r2SCAN run on NiMoO3 (R-3), +2% equibiaxial strain in (0001) finished: lowest optical phonon at the zone centre (negative if imaginary) = -270.7 cm⁻¹
PBEsol run on BaAg2Si2 (I4/mmm) finished: lowest optical phonon at the zone centre (negative if imaginary) = 71.27 cm⁻¹
PBEsol run on Ir3Pd3Ge2Si (Amm2) finished: lowest optical phonon at the zone centre (negative if imaginary) = 38.60 cm⁻¹
HSE06 run on Ti4NiGaC2 (P-6m2) finished: lowest optical phonon at the zone centre (negative if imaginary) = 88.28 cm⁻¹
PET-OMAD-S (machine-learned potential) run on Sr6SnO8 (Fm-3m) finished: lowest optical phonon at the zone centre (negative if imaginary) = 70.61 cm⁻¹, mean lattice thermal conductivity at 300 K = 4.605 W/(m K), mean lattice thermal conductivity at 300 K with a single isotope of each element = 4.621 W/(m K)
HSE06 run on RbK2NaI4 (P2/m) finished: lowest optical phonon at the zone centre (negative if imaginary) = 29.45 cm⁻¹
HSE06 run on YNiGa2 (R-3m) finished: lowest optical phonon at the zone centre (negative if imaginary) = 108.7 cm⁻¹
MACE-MPA-0 (machine-learned potential) run on NaGeSb (P3m1) finished: lowest optical phonon at the zone centre (negative if imaginary) = 93.67 cm⁻¹
HSE06 run on Cu7Al (Fm-3m) finished: lowest optical phonon at the zone centre (negative if imaginary) = 100.9 cm⁻¹
PET-MAD-S 1.6+D3(BJ) (machine-learned potential) run on Sn3S4Se2 (C2/m), -1.5% strain applied along the [010] axis finished: lowest optical phonon at the zone centre (negative if imaginary) = 52.22 cm⁻¹
rVV10 run on ZrSnPtS6 (P3m1) finished: lowest optical phonon at the zone centre (negative if imaginary) = 25.91 cm⁻¹
PBEsol run on In5AlP4Sb2 (P3m1), [1-100] axis strained by +1.5%, remaining dimensions unchanged finished: lowest optical phonon at the zone centre (negative if imaginary) = 25.24 cm⁻¹
r2SCAN run on BaScZn4 (Pmmm) finished: lowest optical phonon at the zone centre (negative if imaginary) = 76.71 cm⁻¹
MACE-MPA-0 (machine-learned potential) run on KHCl2 (C2/c) (remark: doubtful: it relaxed to a cell whose proportions differ from the given one's by over 8%) finished: lowest optical phonon at the zone centre (negative if imaginary) = 12.79 cm⁻¹
PET-OMat-S (machine-learned potential) run on ScNb2Si (P4/mmm) finished: lowest optical phonon at the zone centre (negative if imaginary) = 112.0 cm⁻¹
HSE06 run on TiAg (Pmma), +2.4% equibiaxial strain in (010) finished: lowest optical phonon at the zone centre (negative if imaginary) = 72.52 cm⁻¹
PBEsol run on Cu2CdSnS2Te2 (Fmm2), external pressure of 1 GPa finished: lowest optical phonon at the zone centre (negative if imaginary) = 41.38 cm⁻¹
PBEsol run on Pt2AuMg3 (P4/mmm), external pressure of 3 GPa finished: lowest optical phonon at the zone centre (negative if imaginary) = 66.18 cm⁻¹
MACE-MPA-0 (machine-learned potential) run on Y2CuAgC (P4/mmm) finished: lowest optical phonon at the zone centre (negative if imaginary) = 39.08 cm⁻¹
HSE06 run on Rh2PdAl (P4/mmm), cell parameters taken from Rh2CuAl finished: lowest optical phonon at the zone centre (negative if imaginary) = 76.35 cm⁻¹
HSE06 run on HfAu4 (I4/m), +1% uniaxial strain along [001] finished: lowest optical phonon at the zone centre (negative if imaginary) = 76.40 cm⁻¹
PET-OMAD-S (machine-learned potential) run on Na2Li2BaP2 (R-3m) finished: lowest optical phonon at the zone centre (negative if imaginary) = 81.98 cm⁻¹
WC run on AuAlS2 (I-42d) finished: lowest optical phonon at the zone centre (negative if imaginary) = -25.51 cm⁻¹
PBEsol run on Zr4GeC2P (P-6m2) finished: lowest optical phonon at the zone centre (negative if imaginary) = 95.87 cm⁻¹, resistivity from phonons at 300 K (in the basal plane) = 24.19 μΩ cm, resistivity from phonons at 300 K (along c) = 77.21 μΩ cm, electron-phonon coupling constant λ = 0.321, electrons' mean free path at 300 K = 6.838 nm